Calculated properties

DFT-r2SCAN gives Hf₃Cu₄Zn₂ (space group No. 12) an interband ε2 at 3 eV of 9.9 and an interband ε2 at 5 eV of 6.9.
DFT-r2SCAN gives La₂Ni₃GaSn₄ (space group No. 115) an interband ε2 at 3 eV of 14 and an interband ε2 at 5 eV of 8.9.
DFT-r2SCAN predicts that Ba₄SrAu₅ (space group No. 123) has an interband ε2 at 0.5 eV of 18, an interband ε2 at 0.75 eV of 6.4, an interband ε2 at 1 eV of 6.0, an interband ε2 at 1.25 eV of 5.7, an interband ε2 at 1.5 eV of 6.2 and an interband ε2 at 2 eV of 5.4.
DFT-r2SCAN predicts that Fe₆Ge₂B (space group No. 189) has an interband ε2 at 0.5 eV of 59, an interband ε2 at 0.75 eV of 51, an interband ε2 at 1 eV of 41, an interband ε2 at 1.25 eV of 37, an interband ε2 at 1.5 eV of 34 and an interband ε2 at 2 eV of 26.
DFT-r2SCAN gives HfTa₅Nb₆ (space group No. 71) an interband ε2 at 0.5 eV of 95, an interband ε2 at 0.75 eV of 29, an interband ε2 at 1 eV of 17, an interband ε2 at 1.25 eV of 14, an interband ε2 at 1.5 eV of 12 and an interband ε2 at 2 eV of 8.9.
DFT-r2SCAN predicts that ZrTaNi6 (space group P-6m2) has an interband ε2 at 3 eV of 20 and an interband ε2 at 5 eV of 8.7.
DFT-r2SCAN predicts that NiCrN₂ (space group No. 122) has an interband ε2 at 0.5 eV of 31, an interband ε2 at 0.75 eV of 28, an interband ε2 at 1 eV of 23, an interband ε2 at 1.25 eV of 25, an interband ε2 at 1.5 eV of 17 and an interband ε2 at 2 eV of 16.
DFT-r2SCAN gives Hf₈C₄N₃ (space group No. 12) an interband ε2 at 0.5 eV of 40, an interband ε2 at 0.75 eV of 32, an interband ε2 at 1 eV of 31, an interband ε2 at 1.25 eV of 23, an interband ε2 at 1.5 eV of 16 and an interband ε2 at 2 eV of 14.
DFT-r2SCAN predicts that RhPt₂Zn (space group No. 65) has an interband ε2 at 3 eV of 12 and an interband ε2 at 5 eV of 6.2.
DFT-r2SCAN gives Mg₁₄HfAl (space group No. 38) an interband ε2 at 3 eV of 7.0 and an interband ε2 at 5 eV of 1.3.
r²SCAN+rVV10 gives Nb2IrS6 (space group C2/m) an interband ε2 at 0.5 eV of 5.8, an interband ε2 at 0.75 eV of 1.3, an interband ε2 at 1 eV of 2.1, an interband ε2 at 1.25 eV of 3.4, an interband ε2 at 1.5 eV of 3.7 and an interband ε2 at 2 eV of 4.2.
DFT-r2SCAN gives ZrNiGa₂ (space group No. 63) an interband ε2 at 0.5 eV of 20, an interband ε2 at 0.75 eV of 21, an interband ε2 at 1 eV of 23, an interband ε2 at 1.25 eV of 33, an interband ε2 at 1.5 eV of 30 and an interband ε2 at 2 eV of 18.
DFT-r2SCAN gives Pd₆Ag₅Sn (space group No. 10) an interband ε2 at 3 eV of 8.8 and an interband ε2 at 5 eV of 4.7.
DFT-r2SCAN gives Ti₃NbIr₂ (space group No. 65) an interband ε2 at 3 eV of 18 and an interband ε2 at 5 eV of 12.
DFT-r2SCAN gives Pd₂Au₃ (space group No. 63) an interband ε2 at 3 eV of 11 and an interband ε2 at 5 eV of 5.3.
DFT-r2SCAN gives Y5Sc4 (space group P63/mcm) an interband ε2 at 0.5 eV of 61, an interband ε2 at 0.75 eV of 37, an interband ε2 at 1 eV of 26, an interband ε2 at 1.25 eV of 21, an interband ε2 at 1.5 eV of 21 and an interband ε2 at 2 eV of 21.
DFT-r2SCAN predicts that Pd₂PtBi₄ (space group No. 166) has an interband ε2 at 3 eV of 10 and an interband ε2 at 5 eV of 6.8.
DFT-r2SCAN predicts that SrPdAl (space group P4/nmm) has an interband ε2 at 0.5 eV of 53, an interband ε2 at 0.75 eV of 42, an interband ε2 at 1 eV of 16, an interband ε2 at 1.25 eV of 12, an interband ε2 at 1.5 eV of 17 and an interband ε2 at 2 eV of 13.
DFT-r2SCAN predicts that YPS (space group No. 62) has an interband ε2 at 3 eV of 8.3 and an interband ε2 at 5 eV of 13.
DFT-r2SCAN predicts that Rh₅SnGe (space group No. 123) has an interband ε2 at 0.5 eV of 94, an interband ε2 at 0.75 eV of 71, an interband ε2 at 1 eV of 46, an interband ε2 at 1.25 eV of 39, an interband ε2 at 1.5 eV of 28 and an interband ε2 at 2 eV of 21.
DFT-r2SCAN gives Sc₂MgZn₈ (space group No. 71) an interband ε2 at 3 eV of 15 and an interband ε2 at 5 eV of 6.4.
DFT-r2SCAN gives ScZr₂ZnO (space group No. 123) an interband ε2 at 0.5 eV of 45, an interband ε2 at 0.75 eV of 28, an interband ε2 at 1 eV of 24, an interband ε2 at 1.25 eV of 21, an interband ε2 at 1.5 eV of 20 and an interband ε2 at 2 eV of 19.
r²SCAN+rVV10 predicts that BaMnC (space group No. 129) has an interband ε2 at 3 eV of 5.8 and an interband ε2 at 5 eV of 6.9.
DFT-r2SCAN predicts that YCu₅Al₇ (space group No. 44) has an interband ε2 at 3 eV of 22 and an interband ε2 at 5 eV of 7.0.